DFT results

## MgTiN2 (R-3m)
DFT (r2SCAN) results
volumetric mass density: 4.27 g/cm3